When one impact of a neutral 25 eV Ar atom on hydroxylated monoclinic HfO2(-111) with 2.3 terminal OH and 2.3 bridging OH per nm², after 4.6 exchanges per nm² of OH for F (straight down the normal, aimed 1.81 Å off the O atom sitting 0.2 Å below the top and 0.91 Å off the O atom sitting 1.0 Å below the top, slab at 0 K, depth measured downward from the host's highest atom, negative above) is calculated with r²SCAN molecular dynamics (remark: one trajectory, not a mean), the kinetic energy (KE) of the substrate atoms at a simulation time of 45.9 fs is 9.57 eV, the kinetic energy (KE) of the substrate atoms at a simulation time of 87.1 fs is 8.84 eV, the kinetic energy (KE) of the substrate atoms at a simulation time of 120 fs is 6.99 eV, the kinetic energy (KE) of the substrate atoms at a simulation time of 135 fs is 6.90 eV, the kinetic energy (KE) of the substrate atoms at a simulation time of 165 fs is 9.76 eV and the kinetic energy (KE) of the substrate atoms at a simulation time of 206.1 fs is 10.27 eV.